First-principles data

Within PET-OMAD-S (machine-learned potential), Li2NbSbSe6 (R-3) is found to have a lowest optical phonon at the zone centre (negative if imaginary) of -35.47 cm⁻¹. tetragonal BaCaHf$_2$O$_6$ (I$\bar{4}$2m) (at a pressure of 3 GPa) was studied in HSE06@PBE, where its computed smallest direct gap equals 5.993 eV. PdNiSi2 (Pmc21) (on the lattice of CoNiSi2) was studied in DFT (PBE), where its density of states within about 0.2 eV of the Fermi level equals 0.256 states/eV per atom. Within HSE06@PBE, Ge7SeTe6 (R3) (-2.4% biaxial strain in the (0001) plane) is found to have a computed band gap of 0.52 eV.